Computed values

When rhombohedral Cd4ZnSe5 (R3m) is calculated with r2SCAN, the hydrogenic donor ionization energy ED is 13.8 meV, the donor Bohr radius is 51.2 Å and the total (electronic + ionic) dielectric constant ε0 for screening of a point charge is 10.2. When orthorhombic K2AgP (Cmcm) is calculated with r2SCAN, the hydrogenic donor ionization energy ED is 74.7 meV, the donor Bohr radius is 9.4 Å and the total (electronic + ionic) dielectric constant ε0 for screening of a point charge is 10.4. We ran r2SCAN on chalcopyrite-type zinc silicon diphosphide and found that its hydrogenic donor ionization energy ED is 45.3 meV, its donor Bohr radius is 13.8 Å and its total (electronic + ionic) dielectric constant ε0 for screening of a point charge is 11.2. When aluminium nitride is calculated with r2SCAN, the hydrogenic donor ionization energy ED is 71.8 meV, the donor Bohr radius is 12.2 Å and the total (electronic + ionic) dielectric constant ε0 for screening of a point charge is 8.1. When AgMg2InTe4 (I-42m) is calculated with r²SCAN+rVV10, the hydrogenic donor ionization energy ED is 29.2 meV, the donor Bohr radius is 27.7 Å and the total (electronic + ionic) dielectric constant ε0 for screening of a point charge is 8.9. When trigonal Sc2In4O9 (P-3c1) is calculated with r2SCAN, the hydrogenic donor ionization energy ED is 27.1 meV, the donor Bohr radius is 18.7 Å and the total (electronic + ionic) dielectric constant ε0 for screening of a point charge is 14.1. We ran r²SCAN+rVV10 on In2S3 (I41md) and found that its hydrogenic donor ionization energy ED is 87.3 meV, its donor Bohr radius is 11.4 Å and its total (electronic + ionic) dielectric constant ε0 for screening of a point charge is 7.4. When tetragonal AgInSiSe4 (I-4) is calculated with r2SCAN, the hydrogenic donor ionization energy ED is 30.1 meV, the donor Bohr radius is 24.3 Å and the total (electronic + ionic) dielectric constant ε0 for screening of a point charge is 9.9. When hexagonal KSnAs (P63mc) is calculated with r²SCAN+rVV10, the hydrogenic donor ionization energy ED is 13.0 meV, the donor Bohr radius is 50.1 Å and the total (electronic + ionic) dielectric constant ε0 for screening of a point charge is 11.0. When tetragonal Mg2HgCdS4 (I-42m) is calculated with r²SCAN+rVV10, the hydrogenic donor ionization energy ED is 40.1 meV, the donor Bohr radius is 19.7 Å and the total (electronic + ionic) dielectric constant ε0 for screening of a point charge is 9.2. We ran r2SCAN on orthorhombic Zn2GaAsN4 (Pmn21) and found that its hydrogenic donor ionization energy ED is 29.0 meV, its donor Bohr radius is 24.6 Å and its total (electronic + ionic) dielectric constant ε0 for screening of a point charge is 10.1. When cubic In3GaO6 (Ia-3) is calculated with r2SCAN, the hydrogenic donor ionization energy ED is 26.6 meV, the donor Bohr radius is 24.1 Å and the total (electronic + ionic) dielectric constant ε0 for screening of a point charge is 11.2. We ran LDA on rhombohedral AlSbO3 (R3m) and found that its hydrogenic donor ionization energy ED is 16.6 meV, its donor Bohr radius is 21.9 Å, its hydrogenic acceptor ionization energy EA is 125.1 meV, its effective acceptor Bohr radius aA is 3.0 Å and its total (electronic + ionic) dielectric constant ε0 for screening of a point charge is 19.8. We ran r2SCAN on monoclinic CaWN3 (C2/m) and found that its hydrogenic donor ionization energy ED is 88.1 meV, its donor Bohr radius is 4.77 Å and its total (electronic + ionic) dielectric constant ε0 for screening of a point charge is 16.7. We ran r²SCAN+rVV10 on monoclinic Mg3Te2Se (Cc) and found that its hydrogenic donor ionization energy ED is 58.7 meV, its donor Bohr radius is 17.2 Å and its total (electronic + ionic) dielectric constant ε0 for screening of a point charge is 7.1. We ran r2SCAN on tetragonal Ba3Sc2O6 (I4/mmm) and found that its hydrogenic donor ionization energy ED is 136.9 meV, its donor Bohr radius is 3.1 Å and its total (electronic + ionic) dielectric constant ε0 for screening of a point charge is 18.4. We ran r2SCAN on TiSn5O12 (Cmmm) and found that its hydrogenic donor ionization energy ED is 21.1 meV, its donor Bohr radius is 20.6 Å and its total (electronic + ionic) dielectric constant ε0 for screening of a point charge is 16.4. When orthorhombic SiTeS (I212121) is calculated with r²SCAN+rVV10, the hydrogenic donor ionization energy ED is 99.5 meV, the donor Bohr radius is 8.3 Å and the total (electronic + ionic) dielectric constant ε0 for screening of a point charge is 8.7. When monoclinic Mg2Ge2As3P (C2) is calculated with r2SCAN, the hydrogenic donor ionization energy ED is 13.6 meV, the donor Bohr radius is 45.0 Å and the total (electronic + ionic) dielectric constant ε0 for screening of a point charge is 11.7. When Zn2SiSe4 (I-4) is calculated with r2SCAN, the hydrogenic donor ionization energy ED is 30.9 meV, the donor Bohr radius is 24.6 Å and the total (electronic + ionic) dielectric constant ε0 for screening of a point charge is 9.5. We ran r²SCAN+rVV10 on cubic ZnBe3Te4 (P-43m) and found that its hydrogenic donor ionization energy ED is 60.4 meV, its donor Bohr radius is 13.6 Å and its total (electronic + ionic) dielectric constant ε0 for screening of a point charge is 8.8. When tetragonal Ag2GaAlS4 (I-4) is calculated with r2SCAN, the hydrogenic donor ionization energy ED is 46.8 meV, the donor Bohr radius is 18.6 Å and the total (electronic + ionic) dielectric constant ε0 for screening of a point charge is 8.3. When monoclinic Mg2In2Te5 (C2) is calculated with r²SCAN+rVV10, the hydrogenic donor ionization energy ED is 30.7 meV, the donor Bohr radius is 24.4 Å and the total (electronic + ionic) dielectric constant ε0 for screening of a point charge is 9.6. We ran r2SCAN on triclinic Ca3Ga3N5 (P-1) and found that its hydrogenic donor ionization energy ED is 13.1 meV, its donor Bohr radius is 30.8 Å and its total (electronic + ionic) dielectric constant ε0 for screening of a point charge is 17.8. We ran r²SCAN+rVV10 on cubic CdZn3Te4 (P-43m) and found that its hydrogenic donor ionization energy ED is 14.3 meV, its donor Bohr radius is 48.0 Å and its total (electronic + ionic) dielectric constant ε0 for screening of a point charge is 10.5.